- polar orthorhombic (Pca21) Hf0.25Zr0.75O2 with Ba on 3.12% of the cation sites and compensating vacancies on 1.56% of the O sites, stress-free, one quasi-random Zr24Hf7BaO63 cell, single domain, axis 1 the long one and 3 along the polarization as counted from fluorite: r2SCAN+rVV10 clamped-ion piezoelectric constant e33 0.60 C/m², internal-strain part of the piezoelectric constant e33 -2.18 C/m², clamped-ion elastic constant C33 414 GPa